DFT results

Within r²SCAN, orthorhombic Au5Zn2In (Cmmm, no. 65) is found to have a product of resistivity and electron mean free path along the least favourable axis of 13.8 ×10⁻¹⁶ Ω m².